Computed values

| Crystal | Space group | Functional | Alloy formation enthalpy from the Pm parent compounds InAl₅Sb₆ and InAl₅As₆ [meV per atom] |
|---|---|---|---|
| monoclinic InAl₅Sb₂As₄ | Pm, #6 | r2SCAN | 39.61 |